Relaxed structures from a DFT study of these cases:
- a 2-atom Nb cluster on θ-TaN(0001), with a full layer of NH in the places of the next N
- a single Nb adatom on θ-TaN(0001), with a full layer of NH in the places of the next N
- a 3-atom Nb cluster on θ-TaN(0001), with a full layer of NH in the places of the next N
- a 4-atom Nb cluster on θ-TaN(0001), with a full layer of NH in the places of the next N
- a 5-atom Nb cluster on θ-TaN(0001), with a full layer of NH in the places of the next N
- a 6-atom Nb cluster on θ-TaN(0001), with a full layer of NH in the places of the next N

They can include metastable forms and reference structures, such as a clean host or a free molecule. Learned potentials proposed many of the starting structures, and made any amorphous part.

A slab (H12N48Nb3Ta48, net moment 2.7 μB), relaxed in PBEsol with the first 36 atoms held:
111
Lattice="10.1499 0 0 -5.0749 8.79 0 0 0 29.4" pbc="T T F"
Ta 0 0 2
Ta 5.075 0 2
Ta 2.537 1.465 2
Ta 7.612 1.465 2
Ta 0 2.93 2
Ta 5.075 2.93 2
Ta -2.538 4.395 2
Ta 2.537 4.395 2
Ta 0 5.86 2
Ta 5.075 5.86 2
Ta -2.538 7.325 2
Ta 2.537 7.325 2
N 3.383 0 3.44
N 8.458 0 3.44
N 0.846 1.465 3.44
N 5.921 1.465 3.44
N -1.692 2.93 3.44
N 3.383 2.93 3.44
N 0.846 4.395 3.44
N 5.921 4.395 3.44
N -1.692 5.86 3.44
N 3.383 5.86 3.44
N -4.229 7.325 3.44
N 0.846 7.325 3.44
Ta 0 0 4.88
Ta 5.075 0 4.88
Ta 2.537 1.465 4.88
Ta 7.612 1.465 4.88
Ta 0 2.93 4.88
Ta 5.075 2.93 4.88
Ta -2.538 4.395 4.88
Ta 2.537 4.395 4.88
Ta 0 5.86 4.88
Ta 5.075 5.86 4.88
Ta -2.538 7.325 4.88
Ta 2.537 7.325 4.88
N 3.385 0 6.309
N 8.458 -0.001 6.318
N 0.843 1.462 6.313
N 5.923 1.462 6.311
N -1.691 2.926 6.311
N 3.381 2.928 6.305
N 0.845 4.394 6.309
N 5.92 4.396 6.305
N -1.69 5.861 6.305
N 3.381 5.864 6.312
N -4.232 7.329 6.312
N 0.85 7.326 6.313
Ta 5.074 2.929 7.745
Ta -2.537 4.395 7.744
Ta 10.144 0.002 7.775
Ta 2.535 1.463 7.754
Ta 7.615 1.461 7.765
Ta 0.001 2.926 7.759
Ta 2.536 4.395 7.751
Ta 0.003 5.861 7.754
Ta 5.072 5.865 7.753
Ta -2.537 7.326 7.751
Ta 2.538 7.331 7.775
Ta 0.003 8.787 7.759
N 3.388 2.927 9.146
N 5.914 4.407 9.147
N -1.691 5.854 9.146
N 3.401 0.001 9.162
N 8.455 0.005 9.204
N 0.842 1.456 9.175
N 5.918 1.462 9.157
N -1.688 2.931 9.157
N 0.836 4.38 9.162
N 3.375 5.867 9.168
N -4.231 7.335 9.168
N 0.855 7.324 9.175
Ta 2.546 1.453 10.601
Ta 7.56 1.556 10.636
Ta 0.013 2.941 10.637
Ta 5.063 2.949 10.583
Ta -2.549 4.414 10.583
Ta 2.531 4.375 10.598
Ta 0.005 5.846 10.601
Ta 5.079 5.853 10.608
Ta -2.517 7.32 10.598
Ta -0.016 8.785 10.637
Ta 2.558 7.292 10.68
Ta 5.093 8.755 10.68
N 3.38 2.922 11.838
N 5.92 4.396 11.833
N 3.386 5.773 11.849
N -1.684 5.858 11.838
N -4.155 7.279 11.849
N 5.862 1.504 11.94
N -1.696 3 11.94
N 0.856 4.405 11.854
N -1.706 8.786 11.854
N 0.887 1.461 11.975
N 0.829 7.287 11.975
N 3.676 8.282 12.335
H 1.509 1.529 12.798
H 5.564 2.08 12.754
H -2.046 3.547 12.754
H 0.458 6.783 12.798
H 3.398 2.971 12.859
H 0.87 4.392 12.875
H 5.899 4.431 12.854
H 3.349 5.703 12.867
H -1.735 5.868 12.859
H -4.076 7.276 12.867
H 4.108 7.535 12.911
H -1.701 8.767 12.875
Nb 6.891 0.104 13.04
Nb 9.151 1.409 13.04
Nb 7.732 1.256 15.197

A slab (H12N48Nb3Ta48, net moment 1.7 μB), relaxed in PBEsol with the first 36 atoms held:
111
Lattice="10.1499 0 0 -5.0749 8.79 0 0 0 29.4" pbc="T T F"
Ta 0 0 2
Ta 5.075 0 2
Ta 2.537 1.465 2
Ta 7.612 1.465 2
Ta 0 2.93 2
Ta 5.075 2.93 2
Ta -2.538 4.395 2
Ta 2.537 4.395 2
Ta 0 5.86 2
Ta 5.075 5.86 2
Ta -2.538 7.325 2
Ta 2.537 7.325 2
N 3.383 0 3.44
N 8.458 0 3.44
N 0.846 1.465 3.44
N 5.921 1.465 3.44
N -1.692 2.93 3.44
N 3.383 2.93 3.44
N 0.846 4.395 3.44
N 5.921 4.395 3.44
N -1.692 5.86 3.44
N 3.383 5.86 3.44
N -4.229 7.325 3.44
N 0.846 7.325 3.44
Ta 0 0 4.88
Ta 5.075 0 4.88
Ta 2.537 1.465 4.88
Ta 7.612 1.465 4.88
Ta 0 2.93 4.88
Ta 5.075 2.93 4.88
Ta -2.538 4.395 4.88
Ta 2.537 4.395 4.88
Ta 0 5.86 4.88
Ta 5.075 5.86 4.88
Ta -2.538 7.325 4.88
Ta 2.537 7.325 4.88
N 3.383 0.001 6.313
N 8.458 0 6.313
N 0.846 1.465 6.313
N 5.921 1.465 6.313
N -1.692 2.93 6.313
N 3.383 2.93 6.313
N 0.846 4.395 6.313
N 5.921 4.395 6.313
N -1.692 5.86 6.313
N 3.383 5.86 6.313
N -4.23 7.325 6.313
N 0.845 7.325 6.313
Ta 0 2.93 7.747
Ta 5.075 0 7.758
Ta 10.148 0 7.756
Ta 2.538 1.467 7.756
Ta 7.614 1.464 7.756
Ta 5.075 2.93 7.757
Ta -2.536 4.396 7.756
Ta 2.538 4.393 7.756
Ta -0.002 5.86 7.756
Ta 5.075 5.86 7.758
Ta -2.538 7.325 7.757
Ta 2.537 7.325 7.757
N 3.378 0.01 9.174
N 8.459 0.002 9.167
N 0.848 1.461 9.156
N 5.932 1.464 9.174
N 3.381 2.93 9.167
N 8.454 2.93 9.156
N 0.848 4.399 9.156
N 5.932 4.396 9.174
N 3.378 5.85 9.174
N -1.691 5.858 9.167
N -4.236 7.335 9.174
N 0.839 7.315 9.174
Ta 5.075 0 10.625
Ta 2.551 1.448 10.631
Ta 7.591 1.461 10.631
Ta 0 2.93 10.588
Ta 5.082 2.93 10.609
Ta 2.551 4.412 10.631
Ta 7.591 4.399 10.631
Ta 0.007 5.88 10.631
Ta 5.075 5.86 10.625
Ta -2.541 7.331 10.609
Ta 2.534 7.319 10.609
Ta 5.082 8.77 10.631
N 0.869 1.424 11.931
N 5.899 1.468 11.863
N 8.411 2.93 11.931
N 0.869 4.436 11.931
N 5.899 4.393 11.863
N 3.392 5.88 11.863
N -4.216 7.307 11.863
N 0.859 7.343 11.863
N -1.683 8.77 11.863
N 3.403 2.93 11.962
N -1.702 5.877 11.962
N 3.373 8.773 11.962
H 4.021 2.93 12.799
H -2.011 6.413 12.798
H 3.064 8.238 12.799
H 3.378 0.007 12.884
H 5.929 1.466 12.884
H 5.929 4.394 12.884
H 3.378 5.853 12.884
H -4.233 7.333 12.884
H 0.842 7.317 12.884
Nb -0.796 1.552 13.091
Nb 1.591 2.93 13.09
Nb -0.796 4.308 13.091
H 0.664 1.779 14.394
H -1.33 2.93 14.394
H 0.665 4.082 14.393

A slab (H12N48Nb3Ta48, net moment 1.4 μB), relaxed in r2SCAN+rVV10 with the first 36 atoms held:
111
Lattice="10.1499 0 0 -5.0749 8.79 0 0 0 29.4" pbc="T T F"
Ta 0 0 2
Ta 5.075 0 2
Ta 2.537 1.465 2
Ta 7.612 1.465 2
Ta 0 2.93 2
Ta 5.075 2.93 2
Ta -2.538 4.395 2
Ta 2.537 4.395 2
Ta 0 5.86 2
Ta 5.075 5.86 2
Ta -2.538 7.325 2
Ta 2.537 7.325 2
N 3.383 0 3.44
N 8.458 0 3.44
N 0.846 1.465 3.44
N 5.921 1.465 3.44
N -1.692 2.93 3.44
N 3.383 2.93 3.44
N 0.846 4.395 3.44
N 5.921 4.395 3.44
N -1.692 5.86 3.44
N 3.383 5.86 3.44
N -4.229 7.325 3.44
N 0.846 7.325 3.44
Ta 0 0 4.88
Ta 5.075 0 4.88
Ta 2.537 1.465 4.88
Ta 7.612 1.465 4.88
Ta 0 2.93 4.88
Ta 5.075 2.93 4.88
Ta -2.538 4.395 4.88
Ta 2.537 4.395 4.88
Ta 0 5.86 4.88
Ta 5.075 5.86 4.88
Ta -2.538 7.325 4.88
Ta 2.537 7.325 4.88
N 0.845 1.462 6.32
N 5.92 1.468 6.319
N 3.384 2.932 6.323
N 8.456 2.932 6.319
N 0.848 4.396 6.319
N 5.92 4.396 6.325
N -1.694 5.86 6.323
N 3.384 5.86 6.325
N 0.849 7.324 6.32
N 5.92 7.324 6.325
N -1.694 8.788 6.319
N 3.384 8.788 6.323
Ta 5.075 0 7.758
Ta 2.537 1.466 7.764
Ta 7.613 1.463 7.764
Ta 0 2.929 7.758
Ta 5.075 2.932 7.771
Ta 2.539 4.397 7.772
Ta 7.61 4.396 7.771
Ta -0.001 5.86 7.764
Ta 5.074 5.861 7.767
Ta -2.54 7.324 7.772
Ta 2.54 7.323 7.775
Ta 5.075 8.787 7.775
N 0.844 1.452 9.182
N 5.923 1.476 9.182
N 3.388 2.938 9.197
N 8.447 2.934 9.182
N 0.854 4.4 9.179
N 5.923 4.39 9.194
N -1.701 5.86 9.197
N 3.378 5.859 9.202
N -4.226 7.329 9.201
N 0.857 7.32 9.182
N -1.7 8.786 9.179
N 3.386 8.784 9.203
Ta 5.076 0.001 10.606
Ta 2.541 1.477 10.62
Ta 7.618 1.455 10.621
Ta -0.001 2.929 10.606
Ta 5.092 5.831 10.606
Ta -0.013 5.862 10.62
Ta 0.015 0.016 10.686
Ta 5.089 2.913 10.677
Ta 2.514 4.405 10.673
Ta 7.62 4.374 10.676
Ta 2.515 7.32 10.686
Ta -2.534 7.35 10.673
N 3.424 0.035 11.868
N 5.927 1.413 11.872
N 0.853 1.522 11.869
N -1.65 2.898 11.872
N 0.794 4.377 11.868
N 0.793 7.347 11.869
N 8.443 0.025 12.013
N 3.36 2.887 11.999
N -1.643 5.858 11.999
N 6.131 4.03 12.338
N 2.933 5.878 12.327
N -4.021 7.723 12.325
H 8.124 0.579 12.817
H 3.52 0.03 12.877
H 5.875 1.335 12.882
H 0.81 1.596 12.88
H 3.091 2.395 12.864
H -1.556 2.904 12.882
H 0.751 4.292 12.877
H -1.084 5.846 12.865
H 0.75 7.421 12.88
H 6.542 3.318 12.978
H 2.113 5.852 12.972
H -3.588 8.419 12.971
Nb 4.255 4.506 13.075
Nb 6.656 5.892 13.074
Nb 4.277 7.241 13.173

A slab (H12N48Nb3Ta48, net moment 1.6 μB), relaxed in RPBE with the first 36 atoms held:
111
Lattice="10.1499 0 0 -5.0749 8.79 0 0 0 29.4" pbc="T T F"
Ta 0 0 2
Ta 5.075 0 2
Ta 2.537 1.465 2
Ta 7.612 1.465 2
Ta 0 2.93 2
Ta 5.075 2.93 2
Ta -2.538 4.395 2
Ta 2.537 4.395 2
Ta 0 5.86 2
Ta 5.075 5.86 2
Ta -2.538 7.325 2
Ta 2.537 7.325 2
N 3.383 0 3.44
N 8.458 0 3.44
N 0.846 1.465 3.44
N 5.921 1.465 3.44
N -1.692 2.93 3.44
N 3.383 2.93 3.44
N 0.846 4.395 3.44
N 5.921 4.395 3.44
N -1.692 5.86 3.44
N 3.383 5.86 3.44
N -4.229 7.325 3.44
N 0.846 7.325 3.44
Ta 0 0 4.88
Ta 5.075 0 4.88
Ta 2.537 1.465 4.88
Ta 7.612 1.465 4.88
Ta 0 2.93 4.88
Ta 5.075 2.93 4.88
Ta -2.538 4.395 4.88
Ta 2.537 4.395 4.88
Ta 0 5.86 4.88
Ta 5.075 5.86 4.88
Ta -2.538 7.325 4.88
Ta 2.537 7.325 4.88
N 0.845 1.462 6.34
N 5.921 1.468 6.34
N 3.384 2.932 6.343
N 8.456 2.931 6.34
N 0.848 4.396 6.339
N 5.92 4.395 6.346
N -1.694 5.86 6.343
N 3.383 5.86 6.345
N -4.23 7.325 6.345
N 0.848 7.324 6.34
N -1.694 8.789 6.339
N 3.384 8.788 6.344
Ta 5.075 0 7.801
Ta 2.538 1.467 7.808
Ta 7.614 1.463 7.809
Ta 0 2.929 7.801
Ta 5.075 2.932 7.817
Ta 2.539 4.397 7.816
Ta 7.61 4.396 7.817
Ta -0.002 5.86 7.808
Ta 5.074 5.861 7.809
Ta -2.54 7.324 7.816
Ta 2.54 7.323 7.819
Ta 5.075 8.787 7.819
N 0.845 1.453 9.246
N 5.923 1.477 9.248
N 8.446 2.934 9.248
N 0.854 4.4 9.243
N 0.857 7.32 9.246
N -1.7 8.786 9.243
N 3.391 2.943 9.261
N 5.923 4.39 9.252
N -1.707 5.86 9.261
N 3.378 5.859 9.256
N -4.226 7.329 9.256
N 3.389 8.78 9.267
Ta 5.077 0.002 10.685
Ta 2.544 1.48 10.702
Ta 7.62 1.452 10.704
Ta -0.003 2.929 10.685
Ta 5.085 5.842 10.69
Ta -0.017 5.862 10.702
Ta 0.022 0.003 10.786
Ta 5.097 2.929 10.779
Ta 2.522 4.414 10.77
Ta 7.602 4.375 10.779
Ta -2.547 7.348 10.77
Ta 2.524 7.308 10.786
N 3.429 0.038 11.968
N 5.929 1.408 11.975
N 0.853 1.526 11.97
N -1.647 2.894 11.975
N 0.79 4.374 11.968
N 0.789 7.349 11.97
N 8.443 0.027 12.133
N 3.347 2.875 12.118
N -1.627 5.864 12.118
N 6.142 4.011 12.515
N 2.908 5.871 12.472
N -4.001 7.742 12.472
H 3.522 0.047 12.983
H 8.129 0.569 12.953
H 5.887 1.325 12.99
H 0.822 1.609 12.986
H 3.075 2.396 12.997
H -1.554 2.889 12.99
H 0.736 4.298 12.983
H -1.075 5.86 12.997
H 0.733 7.417 12.986
H 6.543 3.316 13.193
Nb 4.245 4.492 13.205
H 2.106 5.849 13.153
Nb 6.674 5.895 13.205
H -3.582 8.425 13.153
Nb 4.293 7.216 13.288

A slab (H12N48Nb3Ta48, net moment 0.8 μB), relaxed in r2SCAN+rVV10 with the first 36 atoms held:
111
Lattice="10.1499 0 0 -5.0749 8.79 0 0 0 29.4" pbc="T T F"
Ta 0 0 2
Ta 5.075 0 2
Ta 2.537 1.465 2
Ta 7.612 1.465 2
Ta 0 2.93 2
Ta 5.075 2.93 2
Ta -2.538 4.395 2
Ta 2.537 4.395 2
Ta 0 5.86 2
Ta 5.075 5.86 2
Ta -2.538 7.325 2
Ta 2.537 7.325 2
N 3.383 0 3.44
N 8.458 0 3.44
N 0.846 1.465 3.44
N 5.921 1.465 3.44
N -1.692 2.93 3.44
N 3.383 2.93 3.44
N 0.846 4.395 3.44
N 5.921 4.395 3.44
N -1.692 5.86 3.44
N 3.383 5.86 3.44
N -4.229 7.325 3.44
N 0.846 7.325 3.44
Ta 0 0 4.88
Ta 5.075 0 4.88
Ta 2.537 1.465 4.88
Ta 7.612 1.465 4.88
Ta 0 2.93 4.88
Ta 5.075 2.93 4.88
Ta -2.538 4.395 4.88
Ta 2.537 4.395 4.88
Ta 0 5.86 4.88
Ta 5.075 5.86 4.88
Ta -2.538 7.325 4.88
Ta 2.537 7.325 4.88
N 3.383 0.002 6.311
N 0.845 1.464 6.315
N 5.92 1.466 6.315
N 3.382 2.934 6.319
N 8.458 2.928 6.311
N 0.851 4.395 6.318
N 5.917 4.396 6.317
N -1.691 5.86 6.31
N 3.383 5.86 6.325
N 0.851 7.325 6.317
N 5.917 7.324 6.317
N 3.382 8.786 6.319
Ta 5.076 0.001 7.761
Ta 2.537 1.468 7.765
Ta 7.612 1.462 7.765
Ta 0.001 2.929 7.762
Ta 5.071 2.932 7.771
Ta 2.542 4.399 7.787
Ta 7.611 4.394 7.755
Ta 0.006 5.86 7.763
Ta 5.069 5.86 7.779
Ta -2.539 7.326 7.755
Ta 2.542 7.321 7.787
Ta 5.071 8.789 7.771
N 0.839 1.449 9.178
N 5.914 1.481 9.178
N 3.379 2.94 9.193
N 8.452 2.932 9.162
N 0.855 4.393 9.184
N 5.918 4.391 9.178
N -1.681 5.86 9.162
N 3.389 5.86 9.227
N -4.232 7.33 9.178
N 0.855 7.327 9.183
N -1.697 8.788 9.161
N 3.379 8.78 9.194
Ta 5.059 0.015 10.619
Ta 2.524 1.466 10.625
Ta 7.599 1.464 10.625
Ta -0.015 2.915 10.62
Ta -2.513 4.394 10.605
Ta -0.013 5.861 10.63
Ta -2.512 7.327 10.604
Ta 0.008 0.023 10.661
Ta 5.081 2.909 10.66
Ta 2.49 4.396 10.705
Ta 5.189 5.86 10.669
Ta 2.49 7.323 10.703
N 3.379 0.007 11.864
N 5.925 1.449 11.881
N 0.85 1.482 11.881
N 8.453 2.922 11.864
N 0.763 4.355 11.873
N -1.692 5.86 11.86
N 0.765 7.366 11.873
N 8.435 0.023 12.015
N 3.362 2.902 12.014
N 5.979 4.356 11.98
N -4.171 7.365 11.985
N 2.799 5.857 12.372
H 6.671 4.348 12.739
H -3.462 7.381 12.727
H 8.178 0.599 12.823
H 3.111 2.331 12.826
H 5.908 1.442 12.894
H 0.833 1.488 12.894
H -1.658 2.959 12.877
H 0.714 4.288 12.883
H -1.652 5.858 12.872
H 1.949 5.86 12.944
H 0.716 7.435 12.882
H -1.645 8.765 12.877
Nb 4.264 4.551 13.093
Nb 4.258 7.155 13.081
Nb 4.859 5.837 15.277

A slab (H12N48Nb3Ta48, net moment 2.8 μB), relaxed in RPBE with the first 36 atoms held:
111
Lattice="10.1499 0 0 -5.0749 8.79 0 0 0 29.4" pbc="T T F"
Ta 0 0 2
Ta 5.075 0 2
Ta 2.537 1.465 2
Ta 7.612 1.465 2
Ta 0 2.93 2
Ta 5.075 2.93 2
Ta -2.538 4.395 2
Ta 2.537 4.395 2
Ta 0 5.86 2
Ta 5.075 5.86 2
Ta -2.538 7.325 2
Ta 2.537 7.325 2
N 3.383 0 3.44
N 8.458 0 3.44
N 0.846 1.465 3.44
N 5.921 1.465 3.44
N -1.692 2.93 3.44
N 3.383 2.93 3.44
N 0.846 4.395 3.44
N 5.921 4.395 3.44
N -1.692 5.86 3.44
N 3.383 5.86 3.44
N -4.229 7.325 3.44
N 0.846 7.325 3.44
Ta 0 0 4.88
Ta 5.075 0 4.88
Ta 2.537 1.465 4.88
Ta 7.612 1.465 4.88
Ta 0 2.93 4.88
Ta 5.075 2.93 4.88
Ta -2.538 4.395 4.88
Ta 2.537 4.395 4.88
Ta 0 5.86 4.88
Ta 5.075 5.86 4.88
Ta -2.538 7.325 4.88
Ta 2.537 7.325 4.88
N 3.383 0.002 6.332
N 0.845 1.464 6.336
N 5.92 1.466 6.336
N 3.382 2.934 6.34
N 8.458 2.928 6.332
N 0.851 4.395 6.339
N 5.917 4.396 6.338
N -1.691 5.86 6.332
N 3.383 5.86 6.344
N 0.851 7.325 6.339
N 5.917 7.324 6.338
N 3.382 8.786 6.34
Ta 5.076 0.001 7.805
Ta 2.536 1.468 7.808
Ta 7.611 1.462 7.809
Ta 0.001 2.929 7.805
Ta 5.071 2.932 7.814
Ta 2.542 4.399 7.832
Ta 7.611 4.394 7.799
Ta 0.006 5.86 7.807
Ta 5.069 5.86 7.822
Ta -2.539 7.326 7.799
Ta 2.542 7.322 7.832
Ta 5.071 8.788 7.815
N 0.838 1.448 9.243
N 5.913 1.482 9.243
N 8.452 2.932 9.226
N 0.857 4.393 9.25
N 5.917 4.393 9.242
N -1.681 5.86 9.227
N 0.857 7.327 9.25
N 5.917 7.327 9.242
N -1.698 8.788 9.226
N 3.378 2.94 9.258
N 3.39 5.86 9.285
N 3.378 8.78 9.258
Ta 5.06 0.015 10.703
Ta 2.525 1.467 10.709
Ta 7.599 1.463 10.709
Ta -0.015 2.915 10.703
Ta -2.517 4.394 10.689
Ta -0.009 5.86 10.713
Ta -2.517 7.326 10.689
Ta 0.003 0.015 10.751
Ta 5.078 2.914 10.751
Ta 2.502 4.403 10.803
Ta 5.171 5.86 10.761
Ta 2.502 7.316 10.803
N 3.378 0.006 11.968
N 5.925 1.448 11.987
N 0.85 1.482 11.987
N 8.453 2.924 11.968
N 0.762 4.352 11.981
N -1.69 5.86 11.963
N 0.762 7.368 11.98
N 8.436 0.03 12.13
N 3.361 2.899 12.13
N 5.981 4.362 12.101
N -4.169 7.358 12.101
N 2.791 5.86 12.54
H 8.182 0.609 12.941
H 3.106 2.321 12.941
H 6.672 4.367 12.867
H -3.478 7.352 12.867
H 5.91 1.432 13.005
H 0.835 1.497 13.005
H -1.655 2.959 12.986
H 0.702 4.285 12.994
H -1.646 5.86 12.98
H 0.702 7.435 12.994
H -1.655 8.761 12.986
H 1.932 5.86 13.109
Nb 4.266 4.553 13.243
Nb 4.266 7.167 13.243
Nb 4.848 5.859 15.454

A slab (H12N48Nb4Ta48), relaxed in PBEsol with the first 36 atoms held:
112
Lattice="10.1499 0 0 -5.0749 8.79 0 0 0 29.4" pbc="T T F"
Ta 0 0 2
Ta 5.075 0 2
Ta 2.537 1.465 2
Ta 7.612 1.465 2
Ta 0 2.93 2
Ta 5.075 2.93 2
Ta -2.538 4.395 2
Ta 2.537 4.395 2
Ta 0 5.86 2
Ta 5.075 5.86 2
Ta -2.538 7.325 2
Ta 2.537 7.325 2
N 3.383 0 3.44
N 8.458 0 3.44
N 0.846 1.465 3.44
N 5.921 1.465 3.44
N -1.692 2.93 3.44
N 3.383 2.93 3.44
N 0.846 4.395 3.44
N 5.921 4.395 3.44
N -1.692 5.86 3.44
N 3.383 5.86 3.44
N -4.229 7.325 3.44
N 0.846 7.325 3.44
Ta 0 0 4.88
Ta 5.075 0 4.88
Ta 2.537 1.465 4.88
Ta 7.612 1.465 4.88
Ta 0 2.93 4.88
Ta 5.075 2.93 4.88
Ta -2.538 4.395 4.88
Ta 2.537 4.395 4.88
Ta 0 5.86 4.88
Ta 5.075 5.86 4.88
Ta -2.538 7.325 4.88
Ta 2.537 7.325 4.88
N 8.458 0 6.314
N 0.844 1.465 6.313
N 5.921 1.464 6.314
N 3.383 2.93 6.314
N 8.458 2.929 6.315
N 0.845 4.395 6.315
N 5.92 4.393 6.314
N -1.691 5.859 6.313
N 3.382 5.859 6.313
N -4.23 7.325 6.312
N 0.845 7.324 6.314
N -1.691 8.789 6.313
Ta -2.537 7.325 7.75
Ta 0.002 0.001 7.754
Ta 2.537 1.464 7.753
Ta 7.611 1.464 7.759
Ta -0.002 2.932 7.758
Ta 5.073 2.926 7.761
Ta -2.538 4.396 7.755
Ta 2.535 4.395 7.758
Ta 0 5.862 7.759
Ta 5.077 5.861 7.753
Ta 2.538 7.325 7.755
Ta 0.001 8.788 7.758
N 0.846 1.467 9.171
N 5.918 1.452 9.181
N -1.694 2.937 9.178
N 3.373 2.925 9.172
N 0.834 4.402 9.182
N 5.92 4.393 9.172
N -1.69 5.87 9.178
N 3.391 5.862 9.17
N -4.222 7.332 9.174
N 0.842 7.327 9.183
N -1.687 8.777 9.175
N 3.394 8.785 9.176
Ta 5.082 0.004 10.641
Ta 10.139 0.007 10.633
Ta 2.537 1.475 10.604
Ta 7.612 1.465 10.626
Ta -0.009 2.942 10.625
Ta 5.068 2.928 10.63
Ta 2.538 4.395 10.625
Ta 7.603 4.387 10.614
Ta 5.069 5.846 10.61
Ta 0.002 5.862 10.644
Ta -2.544 7.316 10.611
Ta 2.563 7.325 10.612
N 8.445 0.007 11.896
N 5.921 1.485 11.914
N 3.382 2.929 11.86
N 8.454 2.93 11.879
N 0.863 4.388 11.912
N 5.922 4.401 11.87
N 3.383 5.859 11.876
N 0.926 1.383 12.012
N 0.81 7.33 12.037
N -1.692 8.735 11.974
N -1.651 5.921 12.052
N -4.251 7.409 12.056
H -2.058 5.056 12.533
H 5.305 6.631 12.498
H 1.762 7.332 12.528
H 2.836 0.65 12.623
H 0.53 2.2 12.561
H 8.29 0.055 12.924
H 6.127 1.737 12.891
H 3.356 2.909 12.884
H 8.427 2.879 12.902
H 1.038 4.239 12.921
H 5.863 4.346 12.89
H 3.357 5.814 12.901
Nb -2.561 7.45 13.522
Nb 0.468 0.074 13.597
Nb -0.139 6.207 13.62
Nb -0.234 8.595 13.599

A slab (H12N48Nb4Ta48), relaxed in PBEsol with the first 36 atoms held:
112
Lattice="10.1499 0 0 -5.0749 8.79 0 0 0 29.4" pbc="T T F"
Ta 0 0 2
Ta 5.075 0 2
Ta 2.537 1.465 2
Ta 7.612 1.465 2
Ta 0 2.93 2
Ta 5.075 2.93 2
Ta -2.538 4.395 2
Ta 2.537 4.395 2
Ta 0 5.86 2
Ta 5.075 5.86 2
Ta -2.538 7.325 2
Ta 2.537 7.325 2
N 3.383 0 3.44
N 8.458 0 3.44
N 0.846 1.465 3.44
N 5.921 1.465 3.44
N -1.692 2.93 3.44
N 3.383 2.93 3.44
N 0.846 4.395 3.44
N 5.921 4.395 3.44
N -1.692 5.86 3.44
N 3.383 5.86 3.44
N -4.229 7.325 3.44
N 0.846 7.325 3.44
Ta 0 0 4.88
Ta 5.075 0 4.88
Ta 2.537 1.465 4.88
Ta 7.612 1.465 4.88
Ta 0 2.93 4.88
Ta 5.075 2.93 4.88
Ta -2.538 4.395 4.88
Ta 2.537 4.395 4.88
Ta 0 5.86 4.88
Ta 5.075 5.86 4.88
Ta -2.538 7.325 4.88
Ta 2.537 7.325 4.88
N 3.384 0.001 6.314
N 8.456 0.002 6.311
N 0.848 1.465 6.311
N 5.92 1.464 6.316
N 3.382 2.929 6.317
N 8.455 2.93 6.314
N 0.848 4.394 6.311
N 5.92 4.395 6.317
N -1.694 5.858 6.311
N 3.384 5.858 6.314
N 0.844 7.327 6.311
N 5.92 7.322 6.311
Ta -0.001 0 7.747
Ta 0 5.86 7.747
Ta 5.074 0.002 7.761
Ta 2.54 1.465 7.761
Ta 7.611 1.467 7.761
Ta 0 2.929 7.752
Ta 5.075 2.93 7.753
Ta 2.539 4.395 7.761
Ta 7.612 4.393 7.761
Ta 5.074 5.859 7.761
Ta -2.538 7.325 7.752
Ta 2.537 7.326 7.752
N 3.383 -0.001 9.178
N 8.448 0.01 9.161
N 0.858 1.469 9.161
N 5.916 1.471 9.176
N -1.692 2.93 9.179
N 3.39 2.929 9.176
N 0.859 4.391 9.161
N 5.916 4.388 9.175
N -1.702 5.85 9.162
N 3.383 5.86 9.179
N 0.843 7.338 9.161
N 5.917 7.311 9.162
Ta 0.001 0 10.586
Ta 0.001 2.931 10.599
Ta 5.076 2.931 10.587
Ta -0.001 5.86 10.586
Ta -2.538 7.325 10.6
Ta 2.537 7.326 10.598
Ta 2.521 1.466 10.654
Ta 7.619 1.451 10.654
Ta -2.53 4.408 10.652
Ta 2.522 4.394 10.653
Ta 5.082 5.873 10.652
Ta 0.008 8.776 10.653
N 0.803 1.442 11.843
N 0.804 4.418 11.843
N -1.652 5.885 11.843
N 0.847 7.277 11.843
N -4.228 7.372 11.843
N 3.424 8.765 11.843
N -1.631 2.93 11.964
N 3.353 5.911 11.964
N -1.722 8.739 11.965
N 6.136 1.092 12.27
N 2.951 2.931 12.271
N 6.134 4.765 12.267
H -1.04 2.931 12.818
H 3.054 6.434 12.81
H -2.016 8.228 12.821
H 6.549 0.375 12.922
H 0.776 1.367 12.863
H 2.125 2.93 12.924
H 0.778 4.495 12.863
H 6.547 5.481 12.92
H -1.572 5.867 12.863
H 0.794 7.215 12.863
H -4.283 7.433 12.863
H 3.504 8.782 12.863
Nb 4.276 1.546 13.087
Nb 6.675 2.929 13.089
Nb 4.274 4.315 13.089
Nb 5.078 2.934 15.113
